Crystal	Case	Functional	Remark	Core-level In 3d binding-energy shift (relative to its element's mean in the defect-free film, mean over 14 sites) [eV]	Core-level In 3d binding-energy shift (relative to its element's mean in the defect-free film, lowest of 14 sites) [eV]	Core-level In 3d binding-energy shift (relative to its element's mean in the defect-free film, highest of 14 sites) [eV]	Scatter (1σ) of the core-level In 3d binding-energy shift (over 14 sites) [eV]	Core-level In 3d binding-energy shift (relative to its element's mean in the defect-free film, mean over the 7 sites where it's bonded to 5 O) [eV]	Core-level In 3d binding-energy shift (relative to its element's mean in the defect-free film, mean over the 7 sites where it's bonded to 6 O) [eV]
a-InGaZnO4 (cooling rate 3 K/ps)	random atom, defect-free	HSE06 ΔSCF on r2SCAN geometries	not checked against measurements; a learned potential made the glass	-0.09	-0.63	0.39	0.28	0.03	-0.21